Relaxed structures from a DFT study of an N vacancy near the interface of Si3N4 on GaN(1-100)

They can include metastable forms and reference structures, such as a clean host or a free molecule. Learned potentials proposed many of the starting structures, and made any amorphous part.

A periodic cell (Ga80H18N149Si50, charge -4, net moment 1 μB), relaxed in r2SCAN:
297
Lattice="12.7344 0 0 0 10.3688 0 -0.7444 -0.0573 24.4299" pbc="T T T"
Ga 4.624 2.57 0.118
Ga 7.745 2.621 0.45
Ga 10.937 2.451 0.547
N 1.431 9.592 0.613
Ga 1.502 2.537 0.658
N 1.284 4.572 0.688
N 7.69 4.613 0.703
N 10.841 9.683 0.687
N 10.816 4.459 0.766
N 4.732 9.669 0.816
Ga 1.292 7.674 0.923
Ga 4.513 7.71 0.946
Ga 10.833 7.716 0.938
Ga 7.687 7.737 0.964
N 7.76 9.686 0.953
N 12.544 1.921 1.539
N 6.178 2.039 1.483
N 9.324 1.958 1.527
Ga 12.557 10.337 1.507
Ga 3.053 0.002 1.631
N 3.101 1.955 1.59
Ga 3.092 5.16 1.633
Ga 5.906 5.186 1.619
Ga 9.345 0.026 1.725
Ga 6.183 0.105 1.743
Ga 9.241 5.149 1.737
Ga 12.458 5.145 1.693
N 2.871 7.143 1.832
N 12.408 7.104 1.849
N 6.116 7.148 1.859
N 9.27 7.095 1.868
Ga 3.012 2.598 3.424
Ga 6.146 2.624 3.376
Ga 9.322 2.579 3.428
Ga 12.518 2.555 3.425
N 12.521 9.731 3.414
N 2.922 4.533 3.543
N 9.292 4.517 3.548
N 12.477 4.505 3.518
N 6.12 4.552 3.506
N 2.977 9.738 3.483
N 9.345 9.733 3.543
Ga 2.92 7.776 3.607
Ga 6.117 7.801 3.62
Ga 9.296 7.77 3.64
Ga 12.473 7.774 3.618
N 6.154 9.768 3.562
Ga 1.372 0.005 4.374
Ga 4.549 0.026 4.434
Ga 7.745 0.022 4.448
Ga 10.955 -0.004 4.409
N 1.385 1.95 4.368
N 10.922 1.943 4.377
N 4.586 1.968 4.395
N 7.734 1.966 4.373
Ga 1.346 5.162 4.434
Ga 4.526 5.175 4.429
Ga 7.687 5.178 4.441
Ga 10.895 5.159 4.452
N 1.327 7.122 4.51
N 4.52 7.137 4.508
N 7.702 7.133 4.531
N 10.888 7.115 4.529
Ga 1.376 2.579 6.228
Ga 4.566 2.599 6.241
Ga 7.733 2.591 6.236
Ga 10.924 2.57 6.243
N 1.368 9.721 6.231
N 1.356 4.528 6.289
N 4.547 4.546 6.288
N 7.715 4.537 6.288
N 10.901 4.52 6.294
Ga 1.347 7.763 6.316
Ga 4.534 7.775 6.319
Ga 7.713 7.772 6.337
Ga 10.896 7.756 6.338
N 4.541 9.732 6.268
N 7.743 9.728 6.271
N 10.943 9.714 6.255
Ga 2.945 0 7.171
Ga 6.142 0.009 7.158
Ga 9.343 -0.012 7.16
N -0.211 1.932 7.184
N 9.331 1.941 7.18
N 2.968 1.953 7.18
N 6.151 1.961 7.197
Ga 12.501 5.149 7.206
Ga 2.954 5.17 7.204
Ga 6.131 5.177 7.219
Ga 9.301 5.156 7.216
N 2.941 7.126 7.229
N 6.122 7.132 7.249
N 9.298 7.111 7.248
N 12.492 7.105 7.231
Ga -0.203 10.35 7.182
Ga -0.2 2.543 9.04
Ga 2.978 2.596 9.025
Ga 6.157 2.603 9.049
Ga 9.336 2.563 9.036
N -0.222 4.494 9.048
Ga -0.253 7.736 9.046
Ga 2.945 7.768 9.044
N -0.189 9.69 9.028
N 2.954 9.723 9.014
N 6.146 9.735 8.976
N 9.338 9.692 8.98
N 2.978 4.544 9.061
N 6.141 4.548 9.068
N 9.287 4.511 9.065
Ga 9.279 7.737 9.073
Ga 6.128 7.781 9.071
Ga 4.561 0.046 9.866
Ga 7.75 -0.007 9.866
N 10.881 7.053 9.95
Ga 10.929 10.3 9.901
N 1.413 1.917 9.993
N 10.939 1.883 9.971
N 4.552 2.001 10.006
N 7.755 1.952 9.994
Ga 1.371 5.138 9.962
Ga 10.9 5.1 9.95
Ga 4.569 5.185 10.013
Ga 7.705 5.164 10.039
N 1.344 7.098 9.952
N 4.529 7.138 9.988
N 7.689 7.116 10.046
Ga 1.391 10.334 9.989
N 7.753 9.693 11.644
N 4.609 9.79 11.649
Ga 1.289 7.742 11.747
N 10.942 9.594 11.693
Ga 1.468 2.532 11.829
Ga 10.969 2.461 11.819
Ga 7.799 2.606 11.845
N 10.897 4.405 11.765
N 1.401 4.48 11.798
Ga 10.829 7.651 11.762
Ga 4.484 7.831 11.777
Ga 4.555 2.685 11.859
N 4.607 4.636 11.894
N 7.657 4.558 11.913
Ga 7.644 7.766 11.893
N 1.429 9.697 11.864
Ga 6.221 0.065 12.544
N 6.171 1.985 12.649
Ga 9.353 10.15 12.618
Ga -0.24 4.967 12.709
N -0.31 6.972 12.654
N 2.847 7.114 12.716
Ga -0.234 10.255 12.739
Ga 3.132 -0.024 12.771
N 9.383 1.732 12.808
N -0.092 1.857 12.758
Ga 9.328 4.961 12.787
Ga 2.942 5.174 12.767
N 9.269 6.946 12.785
N 3.036 1.932 13.003
Ga 6.122 5.312 13.039
N 5.992 7.396 12.953
H 6.163 2.173 13.653
H 11.984 9.893 14.137
Si 2.668 7.994 14.234
N 3.838 9.182 14.167
N 8.967 9.209 14.22
Si -0.3 7.428 14.316
N 9.299 3.883 14.383
N -0.308 4.04 14.357
N 3.164 4.354 14.431
Si 5.453 8.566 14.358
N 6.368 9.988 14.382
Si 9.584 2.192 14.515
Si -0.099 2.38 14.46
Si 9.281 7.55 14.452
N 1.056 8.452 14.643
Si 2.917 2.663 14.653
N 6.029 4.997 15.006
N 10.882 7.528 14.991
N 11.173 1.781 15.14
Si 7.875 10.05 15.191
N 1.406 2.14 15.407
N 0.282 6.284 15.434
Si 4.482 4.424 15.529
N 8.431 6.327 15.509
H 11.177 0.857 15.556
N 8.586 1.234 15.642
N 2.881 7.136 15.685
N 4.283 2.655 15.81
N 5.582 7.578 15.757
Si 9.18 4.684 15.864
Si -0.359 4.816 15.853
Si 6.766 6.305 16.038
H 10.935 7.302 15.977
Si 1.282 7.432 16.103
H 7.332 3.511 16.468
N 10.778 4.846 16.52
N 7.688 9.052 16.553
Si 4.199 7.112 16.685
H 6.714 8.799 16.691
N 2.224 0.085 16.907
N 8.256 3.56 16.899
N 4.27 5.371 16.991
Si 1.62 1.729 17.143
H 1.586 4.835 17.115
N 0.642 4.477 17.231
Si 8.66 1.882 17.312
Si 4.431 2.231 17.47
N 0.814 7.991 17.588
H 9.91 9.764 17.57
N 6.626 6.245 17.892
Si 1.053 9.692 17.883
N 4.796 0.578 17.991
Si 8.538 9.461 17.953
N 12.057 9.916 17.951
N 2.856 2.492 18.141
Si 10.865 5.329 18.131
N 3.852 8.093 18.067
Si 3.44 9.829 18.102
N 7.75 0.662 18.315
N 0.235 1.969 18.266
N 10.112 2.1 18.289
N 5.606 3.285 18.255
Si 5.378 5.086 18.258
N 10.917 7.022 18.308
Si 12.105 8.183 18.496
Si 11.506 1.012 18.722
Si 0.365 3.667 18.719
H 2.359 6.162 18.808
Si 6.207 0.272 19.018
N 9.343 5.121 18.987
N 8.477 8.064 18.954
N 11.585 4.211 19.237
Si 6.871 7.49 19.276
N 2.113 9.818 19.254
Si 9.983 3.506 19.435
Si 9.549 6.83 19.404
Si 3.417 6.986 19.392
N 6.059 8.996 19.405
N 4.778 5.875 19.697
H 7.568 4.291 19.848
Si 5.782 2.794 19.94
Si 2.772 2.872 19.865
N 1.562 4.124 19.887
N -0.111 8.338 20.093
H 5.385 8.927 20.166
N 11.039 0.395 20.357
N 5.963 1.169 20.475
N 4.301 3.333 20.528
N 7.029 3.781 20.547
Si 1.533 8.897 20.566
N 2.835 7.776 20.806
N 2.188 1.776 21.014
N 9.493 2.816 20.95
N 10.024 6.88 21.008
N 6.934 7.181 20.987
H -0.63 3.355 21.058
Si 4.702 4.886 21.15
H 10.727 6.164 21.215
Si 11.907 9.473 21.185
H 6.987 6.214 21.27
Si 1.692 4.924 21.438
H 2.932 1.263 21.483
N -0.582 2.437 21.476
Si 10.644 1.668 21.551
N 0.725 9.778 21.81
Si 8.033 3.211 21.881
N 3.271 5.356 21.852
Si 0.994 2.24 22.15
Si 5.884 0.946 22.264
N 1.043 6.32 22.282
Si 9.82 7.804 22.398
Si 6.973 8.227 22.437
H 11.508 3.811 22.535
Si 2.675 7.105 22.459
N 1.191 3.853 22.632
N 5.57 4.847 22.639
N 8.547 9.004 22.618
N 11.014 9.034 22.55
N 5.77 9.515 22.618
N 8.433 4.591 22.849
N 7.106 2.067 22.872
N 11.418 4.773 22.854
N 2.711 9.009 23.101
N 4.401 1.142 23.163
N 10.155 1.297 23.181
Si 0.313 5.132 23.426
Si 1.277 9.996 23.397
Si 9.854 10.002 23.389
Si 6.954 5.315 23.534
Si 4.173 9.829 23.479
N 1.087 1.33 23.567
Si 9.931 5.127 23.593
N 6.901 7.018 23.646
Si 4.079 4.937 23.681
N 9.92 6.794 23.733
N 3.594 6.628 23.837
H 0.082 6.804 24.083
H 6.978 9.888 24.398

A periodic cell (Ga80H18N149Si50, charge -3), relaxed in r2SCAN:
297
Lattice="12.7344 0 0 0 10.3688 0 -0.7444 -0.0573 24.4299" pbc="T T T"
Ga 4.636 2.534 0.146
Ga 10.929 2.454 0.546
Ga 7.729 2.616 0.451
N 1.435 9.591 0.613
Ga 1.508 2.533 0.667
N 1.375 4.584 0.714
N 7.567 4.625 0.711
N 10.839 9.683 0.686
N 10.797 4.466 0.783
N 4.737 9.658 0.808
Ga 1.291 7.678 0.936
Ga 4.512 7.699 0.932
Ga 10.828 7.714 0.941
Ga 7.68 7.734 0.962
N 7.756 9.682 0.952
N 12.547 1.929 1.534
N 6.17 2.035 1.491
N 9.311 1.965 1.524
Ga 12.553 10.34 1.51
Ga 3.059 0.003 1.633
N 3.124 1.971 1.583
Ga 9.341 0.027 1.724
Ga 6.183 0.095 1.75
Ga 9.198 5.146 1.74
Ga 12.477 5.14 1.697
Ga 3.141 5.195 1.715
Ga 5.847 5.184 1.745
N 2.88 7.149 1.837
N 12.41 7.1 1.846
N 6.104 7.134 1.856
N 9.258 7.088 1.864
Ga 3.017 2.591 3.438
Ga 6.149 2.61 3.403
Ga 9.32 2.575 3.434
Ga 12.519 2.553 3.428
N 12.522 9.73 3.412
N 9.283 4.515 3.548
N 12.482 4.504 3.519
N 2.98 9.742 3.481
N 9.344 9.73 3.539
N 2.932 4.528 3.567
N 6.126 4.537 3.575
Ga 2.925 7.784 3.62
Ga 6.115 7.797 3.626
Ga 9.293 7.768 3.64
Ga 12.471 7.773 3.619
N 6.153 9.761 3.563
Ga 1.37 0.004 4.377
Ga 4.55 0.021 4.444
Ga 10.954 -0.007 4.409
N 1.388 1.949 4.368
N 10.923 1.942 4.376
N 4.586 1.962 4.409
N 7.736 1.957 4.383
Ga 1.344 5.161 4.446
Ga 10.894 5.156 4.449
Ga 7.748 0.015 4.453
Ga 4.527 5.171 4.481
Ga 7.7 5.177 4.475
N 1.329 7.121 4.508
N 4.521 7.133 4.517
N 7.701 7.132 4.533
N 10.887 7.112 4.524
Ga 1.376 2.576 6.233
Ga 7.736 2.586 6.249
Ga 10.925 2.568 6.246
N 1.369 9.719 6.231
Ga 4.566 2.592 6.258
N 1.358 4.526 6.294
N 4.546 4.539 6.32
N 7.72 4.532 6.309
N 10.901 4.518 6.292
Ga 1.347 7.762 6.319
Ga 4.535 7.775 6.331
Ga 7.714 7.771 6.342
Ga 10.896 7.754 6.337
N 4.542 9.73 6.274
N 7.744 9.725 6.275
N 10.944 9.711 6.254
Ga 2.944 -0.002 7.176
Ga 6.144 0.007 7.164
Ga 9.346 -0.014 7.162
N -0.21 1.93 7.186
N 2.967 1.95 7.187
N 9.334 1.938 7.185
N 6.152 1.958 7.207
Ga 12.5 5.147 7.207
Ga 2.95 5.17 7.221
Ga 6.136 5.176 7.237
Ga 9.308 5.155 7.226
N 2.941 7.125 7.233
N 9.3 7.109 7.249
N 12.492 7.104 7.229
Ga -0.204 10.348 7.182
N 6.124 7.13 7.255
Ga -0.2 2.543 9.042
Ga 2.977 2.595 9.031
Ga 9.338 2.563 9.04
N -0.222 4.494 9.049
Ga -0.252 7.736 9.045
Ga 2.945 7.769 9.048
N -0.188 9.69 9.028
N 2.955 9.723 9.017
N 6.148 9.736 8.98
N 9.339 9.691 8.982
Ga 6.159 2.603 9.059
N 2.977 4.543 9.072
N 6.143 4.547 9.079
N 9.289 4.51 9.072
Ga 9.281 7.737 9.074
Ga 6.13 7.782 9.076
Ga 4.562 0.046 9.868
Ga 7.752 -0.006 9.867
N 10.883 7.054 9.949
Ga 10.93 10.3 9.902
N 1.413 1.917 9.995
N 10.94 1.883 9.972
N 4.552 2.002 10.011
N 7.758 1.953 10
Ga 1.368 5.14 9.966
Ga 10.903 5.102 9.953
Ga 4.57 5.186 10.018
Ga 7.708 5.165 10.044
N 1.343 7.099 9.952
N 4.529 7.138 9.988
N 7.691 7.116 10.047
Ga 1.39 10.334 9.989
N 7.754 9.695 11.644
N 4.611 9.79 11.649
Ga 1.29 7.744 11.746
N 10.944 9.595 11.692
Ga 1.463 2.533 11.829
Ga 10.97 2.463 11.819
N 10.898 4.406 11.765
N 1.401 4.479 11.799
Ga 10.83 7.653 11.761
Ga 4.485 7.832 11.776
Ga 7.799 2.607 11.85
Ga 4.559 2.685 11.862
N 4.607 4.634 11.895
N 7.659 4.559 11.915
Ga 7.647 7.769 11.892
N 1.43 9.699 11.864
Ga 6.222 0.066 12.542
Ga 9.355 10.152 12.616
N 6.171 1.986 12.652
Ga -0.24 4.969 12.708
N -0.308 6.973 12.65
N 2.849 7.115 12.713
Ga -0.234 10.255 12.74
Ga 3.133 -0.025 12.768
N 9.383 1.735 12.804
N -0.094 1.857 12.756
Ga 9.33 4.964 12.788
Ga 2.941 5.177 12.765
N 9.271 6.949 12.78
N 5.995 7.392 12.947
N 3.035 1.933 12.994
Ga 6.123 5.311 13.034
H 6.163 2.17 13.658
H 11.983 9.895 14.138
Si 2.669 7.995 14.23
N 3.84 9.182 14.164
N 8.97 9.211 14.216
Si -0.299 7.43 14.312
N 9.301 3.884 14.38
N -0.309 4.041 14.354
N 3.163 4.354 14.425
Si 9.284 7.553 14.447
Si 5.455 8.566 14.352
N 6.369 9.987 14.378
Si 9.585 2.194 14.512
Si -0.102 2.38 14.457
Si 2.915 2.663 14.645
N 1.057 8.455 14.639
N 6.031 4.996 14.994
N 10.883 7.53 14.987
N 11.171 1.782 15.138
Si 7.876 10.05 15.186
N 1.406 2.141 15.399
N 0.283 6.286 15.43
H 11.176 0.855 15.548
Si 4.484 4.422 15.516
N 8.435 6.327 15.5
N 8.585 1.235 15.637
N 2.88 7.135 15.68
N 5.584 7.577 15.749
N 4.285 2.651 15.797
Si -0.36 4.819 15.847
Si 9.183 4.685 15.86
Si 6.771 6.307 16.024
H 10.936 7.299 15.972
Si 1.282 7.434 16.098
H 7.337 3.511 16.46
N 10.78 4.846 16.519
N 7.69 9.049 16.547
Si 4.202 7.11 16.674
H 6.716 8.798 16.687
N 2.226 0.087 16.9
N 8.259 3.561 16.895
N 4.273 5.368 16.978
Si 1.622 1.732 17.131
H 1.586 4.84 17.11
N 0.643 4.481 17.225
Si 8.661 1.882 17.305
Si 4.436 2.228 17.456
N 0.815 7.994 17.585
H 9.915 9.762 17.561
N 6.636 6.243 17.878
Si 8.544 9.459 17.944
Si 1.054 9.696 17.874
N 12.057 9.92 17.949
N 4.8 0.578 17.988
N 2.86 2.494 18.129
Si 10.868 5.328 18.129
N 3.854 8.094 18.057
Si 3.442 9.83 18.09
N 5.621 3.28 18.234
Si 5.39 5.083 18.231
N 7.755 0.658 18.308
N 0.238 1.973 18.259
N 10.11 2.102 18.289
N 10.923 7.02 18.311
Si 12.106 8.187 18.489
Si 11.507 1.019 18.715
Si 0.363 3.669 18.708
H 2.357 6.165 18.807
N 8.483 8.064 18.949
Si 6.213 0.262 19.007
N 9.344 5.122 18.985
N 11.585 4.208 19.24
N 2.116 9.82 19.247
Si 6.878 7.487 19.265
Si 9.978 3.507 19.432
Si 9.554 6.831 19.4
Si 3.42 6.991 19.377
N 6.061 8.988 19.398
N 4.784 5.877 19.667
Si 2.773 2.871 19.849
H 7.562 4.297 19.85
Si 5.795 2.781 19.915
N 1.561 4.127 19.878
N -0.112 8.346 20.09
H 5.374 8.918 20.148
N 11.055 0.418 20.36
N 5.982 1.164 20.468
N 4.312 3.316 20.497
Si 1.531 8.897 20.549
N 7.011 3.801 20.552
N 2.842 7.777 20.801
N 2.179 1.787 21.006
N 9.484 2.828 20.954
H -0.63 3.353 21.043
N 10.017 6.873 21.01
N 6.933 7.177 20.98
Si 4.743 4.872 21.086
H 10.729 6.165 21.211
Si 11.912 9.485 21.183
H 7.087 6.219 21.26
Si 1.687 4.932 21.418
H 2.912 1.245 21.457
N -0.589 2.464 21.523
Si 10.64 1.68 21.559
N 3.292 5.309 21.805
N 0.738 9.771 21.811
Si 8.023 3.217 21.887
Si 0.999 2.253 22.158
Si 5.883 0.948 22.253
N 1.066 6.329 22.274
Si 9.821 7.806 22.394
Si 6.971 8.227 22.426
Si 2.656 7.169 22.468
N 11.013 9.04 22.544
H 11.543 3.816 22.567
N 1.22 3.871 22.64
N 5.551 4.844 22.621
N 8.544 9.002 22.618
N 5.765 9.515 22.608
N 7.091 2.074 22.872
N 8.412 4.588 22.883
N 11.441 4.773 22.909
N 2.714 8.985 23.113
N 4.396 1.141 23.162
N 10.144 1.299 23.181
Si 0.343 5.151 23.445
Si 1.275 9.996 23.4
Si 9.849 10.003 23.387
Si 3.974 4.915 23.456
Si 6.919 5.32 23.537
Si 4.182 9.825 23.477
N 1.104 1.332 23.568
Si 9.931 5.132 23.609
N 6.873 7.021 23.641
N 9.914 6.799 23.732
N 3.553 6.572 23.837
H 0.102 6.785 24.092
H 6.975 9.885 24.397

A periodic cell (Ga80H18N149Si50, charge -2, net moment 1 μB), relaxed in r2SCAN:
297
Lattice="12.7344 0 0 0 10.3688 0 -0.7444 -0.0573 24.4299" pbc="T T T"
Ga 4.64 2.53 0.149
Ga 10.928 2.452 0.545
Ga 7.727 2.615 0.451
N 1.437 9.595 0.622
Ga 1.51 2.532 0.665
N 1.383 4.584 0.719
N 7.557 4.625 0.718
N 10.841 9.683 0.693
N 10.797 4.465 0.788
N 4.736 9.657 0.815
Ga 1.292 7.678 0.935
Ga 4.512 7.696 0.928
Ga 10.828 7.713 0.94
Ga 7.68 7.731 0.962
N 7.756 9.68 0.957
N 12.548 1.931 1.538
N 6.172 2.033 1.5
N 9.312 1.965 1.53
Ga 12.552 10.341 1.509
Ga 3.062 0.002 1.632
N 3.125 1.971 1.586
Ga 9.341 0.026 1.724
Ga 9.195 5.146 1.74
Ga 12.479 5.141 1.696
Ga 3.147 5.202 1.716
Ga 6.184 0.093 1.752
Ga 5.846 5.185 1.761
N 12.411 7.1 1.847
N 2.881 7.152 1.84
N 6.103 7.133 1.859
N 9.258 7.088 1.866
Ga 3.019 2.593 3.438
Ga 6.15 2.611 3.407
Ga 9.321 2.577 3.434
Ga 12.519 2.556 3.428
N 12.523 9.732 3.415
N 12.483 4.506 3.521
N 2.979 9.746 3.484
N 9.344 9.732 3.543
N 2.934 4.529 3.568
N 6.128 4.536 3.588
N 9.283 4.516 3.552
Ga 2.926 7.787 3.62
Ga 6.115 7.798 3.627
Ga 9.294 7.769 3.639
Ga 12.473 7.774 3.617
N 6.154 9.763 3.568
Ga 1.37 0.006 4.377
Ga 4.551 0.023 4.445
Ga 10.954 -0.005 4.409
N 10.924 1.944 4.379
N 1.388 1.952 4.369
N 4.586 1.964 4.413
N 7.738 1.959 4.388
Ga 1.345 5.165 4.444
Ga 10.895 5.159 4.448
Ga 7.748 0.016 4.454
Ga 4.526 5.173 4.484
Ga 7.703 5.18 4.478
N 1.331 7.125 4.51
N 4.52 7.136 4.52
N 7.702 7.134 4.535
N 10.888 7.115 4.526
Ga 1.377 2.58 6.232
Ga 7.736 2.59 6.25
Ga 10.926 2.572 6.246
N 1.368 9.723 6.232
Ga 4.567 2.596 6.259
N 1.359 4.53 6.294
N 4.545 4.543 6.323
N 7.721 4.535 6.313
N 10.901 4.522 6.293
Ga 1.348 7.765 6.319
Ga 4.536 7.777 6.332
Ga 7.715 7.773 6.342
Ga 10.896 7.757 6.336
N 4.541 9.733 6.275
N 7.744 9.728 6.277
N 10.944 9.715 6.256
Ga -0.204 -0.017 7.182
Ga 2.944 0.001 7.175
Ga 6.144 0.009 7.163
Ga 9.346 -0.011 7.163
N -0.21 1.934 7.186
N 9.335 1.941 7.185
N 2.966 1.954 7.187
N 6.152 1.961 7.209
Ga 2.95 5.174 7.222
Ga 6.136 5.18 7.237
Ga 9.308 5.159 7.227
Ga 12.5 5.151 7.206
N 2.94 7.129 7.234
N 9.3 7.113 7.249
N 12.492 7.107 7.229
N 6.124 7.134 7.256
Ga -0.2 2.547 9.042
Ga 2.976 2.598 9.03
Ga 9.338 2.566 9.04
N -0.222 4.498 9.047
Ga -0.253 7.74 9.045
Ga 2.944 7.772 9.049
N -0.188 9.694 9.026
N 2.955 9.727 9.015
N 6.148 9.74 8.979
N 9.339 9.695 8.981
Ga 6.159 2.607 9.06
N 2.976 4.546 9.071
N 6.143 4.55 9.078
N 9.29 4.513 9.072
Ga 9.281 7.741 9.075
Ga 6.129 7.786 9.077
Ga 4.562 0.048 9.868
Ga 7.752 -0.003 9.869
N 10.883 7.058 9.946
Ga 10.929 10.303 9.903
N 1.412 1.92 9.992
N 10.94 1.886 9.97
N 4.551 2.005 10.009
N 7.757 1.957 9.999
Ga 1.368 5.144 9.966
Ga 10.903 5.105 9.954
Ga 4.57 5.189 10.018
Ga 7.708 5.168 10.044
N 1.343 7.103 9.95
N 4.529 7.141 9.986
N 7.691 7.119 10.045
Ga 1.39 10.336 9.989
N 7.754 9.697 11.641
N 4.612 9.791 11.645
Ga 1.29 7.745 11.748
N 10.944 9.596 11.69
Ga 1.458 2.534 11.829
Ga 10.969 2.465 11.82
N 10.897 4.408 11.762
N 1.4 4.48 11.794
Ga 10.83 7.654 11.761
Ga 4.484 7.833 11.777
Ga 7.798 2.608 11.853
Ga 4.56 2.685 11.864
N 4.606 4.633 11.89
N 7.658 4.56 11.911
Ga 7.648 7.771 11.893
N 1.429 9.7 11.859
Ga 6.222 0.064 12.543
N -0.308 6.972 12.644
Ga 9.355 10.154 12.617
N 6.171 1.985 12.651
Ga -0.24 4.969 12.709
N 2.849 7.114 12.708
Ga -0.234 10.255 12.742
Ga 3.133 -0.025 12.765
N 9.381 1.739 12.797
N -0.097 1.857 12.75
Ga 9.33 4.967 12.79
Ga 2.939 5.177 12.765
N 9.271 6.95 12.774
N 5.997 7.387 12.939
N 3.033 1.935 12.982
Ga 6.121 5.31 13.034
H 6.161 2.166 13.656
H 11.981 9.898 14.138
Si 2.667 7.994 14.229
N 3.838 9.181 14.155
N 8.967 9.21 14.212
N -0.312 4.041 14.35
Si -0.299 7.428 14.309
N 9.299 3.885 14.376
N 3.163 4.351 14.419
Si 9.283 7.552 14.445
Si 5.453 8.566 14.352
N 6.368 9.985 14.374
Si 9.582 2.195 14.511
Si -0.104 2.38 14.455
Si 2.914 2.662 14.642
N 1.056 8.454 14.632
N 6.029 4.996 14.985
N 10.883 7.527 14.98
N 11.169 1.781 15.132
Si 7.874 10.049 15.186
N 1.405 2.136 15.392
N 0.284 6.284 15.424
Si 4.483 4.42 15.513
N 8.433 6.327 15.492
H 11.172 0.859 15.553
N 8.583 1.234 15.633
N 2.878 7.136 15.677
N 5.58 7.575 15.744
N 4.283 2.649 15.792
Si -0.362 4.819 15.846
Si 9.181 4.685 15.858
Si 6.771 6.309 16.022
H 10.936 7.302 15.967
Si 1.28 7.434 16.097
H 7.335 3.508 16.454
N 10.777 4.846 16.517
N 7.688 9.045 16.544
Si 4.199 7.108 16.673
H 6.712 8.805 16.689
N 2.223 0.085 16.898
N 8.257 3.56 16.889
N 4.273 5.366 16.974
Si 1.62 1.73 17.129
H 1.584 4.837 17.107
N 0.641 4.479 17.222
Si 8.657 1.881 17.305
Si 4.434 2.226 17.454
N 0.811 7.993 17.583
H 9.913 9.759 17.559
N 6.635 6.243 17.871
Si 8.542 9.456 17.943
Si 1.05 9.695 17.874
N 4.797 0.576 17.99
N 12.053 9.918 17.951
N 2.857 2.494 18.124
Si 10.864 5.326 18.129
N 3.852 8.091 18.056
Si 3.439 9.828 18.09
N 5.621 3.278 18.232
Si 5.391 5.081 18.227
N 7.75 0.655 18.306
N 0.234 1.971 18.255
N 10.105 2.1 18.29
N 10.92 7.018 18.312
Si 12.102 8.185 18.491
Si 11.504 1.018 18.716
Si 0.359 3.667 18.704
H 2.358 6.162 18.815
N 8.479 8.062 18.95
Si 6.21 0.26 19.009
N 9.339 5.12 18.987
N 11.581 4.205 19.239
N 2.114 9.817 19.246
Si 6.874 7.485 19.265
Si 9.974 3.506 19.432
Si 9.551 6.83 19.4
Si 3.422 6.99 19.378
N 6.056 8.985 19.401
N 4.79 5.878 19.664
Si 2.771 2.869 19.845
Si 5.793 2.778 19.914
N 1.556 4.124 19.877
H 7.556 4.3 19.857
N -0.115 8.346 20.092
H 5.366 8.913 20.146
N 11.057 0.423 20.366
N 5.983 1.163 20.472
N 4.31 3.315 20.495
Si 1.53 8.894 20.548
N 7.003 3.804 20.558
N 2.844 7.777 20.804
N 2.173 1.784 21
N 9.48 2.828 20.959
H -0.627 3.346 21.034
N 10.015 6.872 21.012
N 6.932 7.176 20.983
Si 4.75 4.87 21.081
H 10.732 6.169 21.208
Si 11.913 9.487 21.185
H 7.112 6.221 21.26
H 2.898 1.222 21.436
Si 1.687 4.931 21.413
N -0.591 2.469 21.539
Si 10.64 1.684 21.565
N 3.293 5.31 21.796
N 0.741 9.767 21.815
Si 8.02 3.217 21.891
Si 1.002 2.252 22.158
Si 5.882 0.948 22.256
N 1.066 6.326 22.276
Si 9.821 7.807 22.395
Si 6.969 8.226 22.428
Si 2.656 7.165 22.469
N 11.012 9.043 22.547
H 11.548 3.813 22.569
N 1.231 3.869 22.644
N 5.544 4.834 22.628
N 8.543 9.002 22.626
N 5.763 9.515 22.614
N 7.09 2.073 22.881
N 8.408 4.585 22.892
N 11.446 4.768 22.923
N 2.715 8.977 23.125
N 4.396 1.141 23.173
N 10.145 1.302 23.192
Si 3.958 4.904 23.438
Si 0.349 5.146 23.445
Si 1.276 9.994 23.402
Si 9.849 10.004 23.391
Si 6.913 5.319 23.539
Si 4.182 9.824 23.481
N 1.108 1.331 23.57
Si 9.931 5.131 23.611
N 6.867 7.019 23.644
N 9.915 6.799 23.733
N 3.545 6.555 23.844
H 0.108 6.793 24.09
H 6.972 9.88 24.401
